VPtNi (P-6m2); r2SCAN; heat of formation: -0.36 eV/atom
Ir7Rh (Fm-3m); PET-OMat-S (machine-learned potential); aggregate compressional wave velocity V$_P$: 5.346 km s⁻¹; aggregate shear-wave velocity V$_S$: 3.127 km s⁻¹; θ$_D$ from elastic constants: 423.9 K
orthorhombic ordered Cs$_{0.4}$K$_{0.6}$Cl$_{0.2}$I$_{0.8}$ (Immm); HSE06; calculated band gap: 4.77 eV
GaAl4P2N3 (C2); PBEsol; heat of formation: -0.83 eV/atom
hexagonal NbRuSi (P-6m2), lattice parameters set to NbRuGe values; PBEsol (remark: without LO-TO splitting); top zone-centre optical mode: 335 cm^-1
tetragonal manganese monosulfide (I-4m2); vdW-DF-cx+U; largest single-site spin moment (m$_{max}$): 4.545 Bohr magnetons; vs experiment: MnS (α, Fm-3m): ordered moment = 5 μB (for Mn, 4.2 K)
hexagonal ZrVAs$_2$ (P6$_3$mc), lattice parameters set to ZrTiAs$_2$ values; r2SCAN; electronic DOS in a window of about ±0.2 eV centered on the Fermi energy: 0.703 states/eV per atom; spin polarization around the Fermi energy: 42.81 %; largest single-site spin moment (m$_{max}$): 2.126 Bohr magnetons
monoclinic La$_2$ScSbTe$_6$ (Cm); optB86b-vdW (remark: doubtful: it includes the strain energy of another functional's geometry); heat of formation: -1.05 eV/atom
rhombohedral AuBiS$_2$ (R-3m), under biaxial strain of +1.5% in the (0001) plane, other dimensions fixed; GLLB-SC; calculated band gap: 1.81 eV
monoclinic InAl$_3$BiAs$_3$ (Pm); r²SCAN+SOC (remark: doubtful: it includes the strain energy of another functional's geometry); heat of formation: -0.37 eV/atom
NaCdP (P63/mmc); PBEsol+D3(BJ) (remark: doubtful: it relaxed to a cell whose proportions differ from the given one's by over 8%; without LO-TO splitting); top zone-centre optical mode: 300 cm^-1
monoclinic TiWC (Cm); HSE06; electronic DOS in a window of about ±0.2 eV centered on the Fermi energy: 0.272 states/eV per atom
hexagonal Ta$_3$GaC$_2$ (P6$_3$/mmc); HSE06; electronic DOS in a window of about ±0.4 eV centered on the Fermi energy: 0.143 states/eV per atom
monoclinic AgSb$_3$S$_6$ (C2/m); AM05 (remark: doubtful: it includes the strain energy of another functional's geometry); heat of formation: -0.10 eV/atom
tetragonal CsK$_4$CuO$_2$S (P4/mmm); HISS+SOC; θ$_D$ from elastic constants: 228.3 K
cubic Al$_3$BN$_4$ (P-43m); HSE06; calculated band gap: 4.62 eV
triclinic ordered Ag$_2$SnSTe$_{1.5}$Se$_{0.5}$ (P1); PET-OMat-S (machine-learned potential); G$_{VRH}$: 11.67 GPa; aggregate Young's modulus Y (VRH): 31.87 GPa; highest Γ-point phonon frequency of the simulation cell: 266.1 cm^-1; excess enthalpy over a mechanical mixture of Cmc21 Ag$_2$SnSSe$_2$ and Cmc21 Ag$_2$SnSTe$_2$: 2.172 meV atom⁻¹; Poisson's ratio (Hill): 0.365; aggregate compressional wave velocity V$_P$: 3.162 km s⁻¹
Ta3W2Mo (P3m1); MS0; atomic volume: 16.4 Å³ per atom
rhombohedral TiSiC$_2$ (R3m), uniaxial strain ε = -0.5% along [0001]; SOGGA; calculated band gap: 1.22 eV
hexagonal Ti$_5$Zr (P-62m); EAM (force field); atomic volume: 18.6 Å³ per atom
triclinic RhO$_2$F$_6$ (P-1), P = 8 GPa; HSE06+D3(BJ); largest single-site spin moment (m$_{max}$): 1.154 Bohr magnetons
ScAl3O6 (P-6m2); PBEsol; θ$_D$ from elastic constants: 637.9 K
monoclinic V$_2$CrW$_3$Pt$_6$ (C2/m); HSE06 (remark: not the ground state); net magnetization: 0.29 μ_B/atom
tetragonal HfPdCu (P4/nmm); TM; electronic DOS in a window of about ±0.2 eV centered on the Fermi energy: 0.319 states/eV per atom